DFT results

Compound & Symmetry & Case & Theory & Remark & Elastic stiffness constant C44 [GPa] & Hill-averaged Poisson ratio & Aggregate compressional wave velocity V_P [km s⁻¹] & Polycrystalline shear wave velocity [km s⁻¹] & Debye temperature derived from elastic moduli [K] \\
\hline
Ga3As2Se & P-3m1, #164 & - & SevenNet-l3i5 (machine-learned potential) & - & 22.63 & 0.354 & 3.795 & 1.803 & 222.9 \\
CdHg2ZnTe4 & P-4m2, #115 & - & PET-MAD-S 1.6+D3(BJ) (machine-learned potential) & - & 21.20 & 0.348 & 3.031 & 1.463 & 152.8 \\
Ba3GeS4 & P4/mmm & - & PET-OMat-S (machine-learned potential) & - & 17.01 & 0.263 & 4.215 & 2.389 & 251.8 \\
Zr5In2N3 & R-3m, #166 & - & PET-OMat-S (machine-learned potential) & - & 81.48 & 0.263 & 5.713 & 3.242 & 421.2 \\
Ag5HCl4 & I4/mmm & - & DFT (PBEsol) & - & 4.43 & 0.424 & 2.900 & 1.056 & 134.8 \\
Y4CGa2 & I4/mmm, #139 & - & SevenNet-l3i5 (machine-learned potential) & doubtful: it relaxed to a cell whose proportions differ from the given one's by over 8% & 14.26 & 0.320 & 4.604 & 2.368 & 272.3 \\
SnSi5 & R32, #155 & at the lattice parameters of GeSi5 & PET-OMat-S (machine-learned potential) & - & 39.95 & 0.296 & 6.795 & 3.655 & 441.1 \\
Mg3Hg3Se2Te4 & P3m1 & - & MACE-MPA-0 (machine-learned potential) & - & 11.54 & 0.334 & 3.050 & 1.523 & 158.0 \\